We ran r2SCAN on the S_Si substitutional defect at the coherent heterointerface of C54 TiSi2(001) and α-quartz SiO2(0001) (O-terminated) (one solute atom per 0.59 nm², matched at 1:1 surface cells, rotated by 0.1°, SiO2 strained by -2.9% and -3.4%, with a the shortest axis and c the longest) (remark: not checked against measurements; an idealized interface, with no sites tried inside the SiO2; the host has moments that may be an artifact; the conductor would break within itself first; the fracture surfaces are metastable; the bare oxygen-rich face may have a lower form) and found that its ΔE_FS of a substitutional solute, bulk TiSi2 site to TiSi2 fracture surface (negative if bound) is -2.47 eV.